Crystal, System, Theory, Remark, Result
amorphous SiO2 with 4.1 Si-CH3 per nm², "O atom (in CO2; bonded to C) of reacted CO2 (turned into C2H3O2 (with CH3 from the slab, on Si)), coverage 0.69 per nm²", r2SCAN ΔSCF on r2SCAN+rVV10 geometries, "its lab check passed, but had no case like this; one small patch, and a learned potential made the glass; other products may be lower", "O 1s BE (vs. E_vac of the adsorbate-free surface, one-point calibration to experiment) 536.95 eV; oxygen 1s core-electron binding energy shift (ΔCEBE) from the same level in the substrate -0.39 eV; O 1s core-level shift excluding final-state screening, relative to the same line of the substrate -0.55 eV; final-state component of the O 1s CLS (referenced to the substrate line) 0.16 eV"
hydroxylated (0001) surface of α-Al2O3 with a bridging OH density of 15.3 nm⁻², "surface O atom (bonded to H and 2 Al, and to Hf of the adsorbate; donating 2 H bonds to O; level with the adsorbate-free surface's top heavy atom; one of 3 alike) beside intact adsorbed Hf(OMe)4, θ = 0.73 nm⁻²", PBEsol ΔSCF on r2SCAN+rVV10 geometries, "its lab check passed, but had no case like this", "O 1s BE (vs. E_vac of the adsorbate-free surface, one-point calibration to experiment) 535.75 eV; oxygen 1s core-electron binding energy shift (ΔCEBE) from the same level in the substrate 1.41 eV"
amorphous HfO2 with 6.7 OH groups/nm², surface O atom (bonded to 4 Hf; 3.2 Å below the surface's top heavy atom; one of 2 alike), r2SCAN ΔSCF on r2SCAN+rVV10 geometries, "its lab check passed, but had no case like this; one small patch, and a learned potential made the glass", "EB(O 1s) (E_vac = 0, calibrated to one experimental line) 534.44 eV; oxygen 1s core-electron binding energy shift (ΔCEBE) from the same level in the substrate 0.10 eV; O 1s core-level shift excluding final-state screening, relative to the same line of the substrate 0.04 eV; final-state component of the O 1s CLS (referenced to the substrate line) 0.06 eV"